Computed values

Sn6S2SeTe3 (space group No. 12), Br incorporated on the Te sublattice (site 2 of 2), 1 out of 9 / hybrid DFT (HSE06) / calculated widest gap in the density of states around EF: 0.242 eV / calculated electronic gap between occupied and empty levels: 0.000 eV
PbTe2 (space group No. 205), neutral Pb-on-Te antisite, cell size N_atoms = 24 / hybrid DFT (HSE06) / calculated widest gap in the density of states around EF: 0.208 eV / calculated electronic gap between occupied and empty levels: 0.000 eV